DFT results

We ran optB86b-vdW on inverse Heusler Fe2CoSi and found that its average DOS within approximately ±0.4 eV of the Fermi level is 0.597 states/eV per atom, its spin polarization near the Fermi level is 1.62 % and its largest local spin magnetic moment μ_spin is 2.598 μ_B.

We ran r2SCAN on C substituting for N in MgSc2InN in P4/mmm (1 in 8) and found that its average DOS within approximately ±0.4 eV of the Fermi level is 0.263 states/eV per atom.

When Hf2Zr4Nb2CN7 in C2/m (near configuration) is calculated with HISS, the average DOS within approximately ±0.4 eV of the Fermi level is 0.290 states/eV per atom.

When LaZnAl in P4/nmm is calculated with r2SCAN, the average DOS within approximately ±0.4 eV of the Fermi level is 0.692 states/eV per atom.

We ran HSEsol on Na substituting for Ca (20-fold site) in Ca3Pd2Au7 in C2/m (1 in 9) and found that its average DOS within approximately ±0.4 eV of the Fermi level is 0.287 states/eV per atom.

When the Hf(Nb) defect (next to 2 Cu and 12 Nb) in Nb3Cu2 in I4/mmm (on 1 of 15 sublattice sites) is calculated with PBEsol, the average DOS within approximately ±0.4 eV of the Fermi level is 0.646 states/eV per atom.

We ran vdW-DF3-opt1 on the neutral Ti(Mo) defect in Ti5MoCu2 in I4/mmm (32-site supercell) and found that its average DOS within approximately ±0.4 eV of the Fermi level is 1.343 states/eV per atom.

We ran r2SCAN+D3(BJ) on the neutral Ca(Ru) defect in CaRu2C2 in I4/mmm (25-site supercell) and found that its average DOS within approximately ±0.4 eV of the Fermi level is 0.348 states/eV per atom.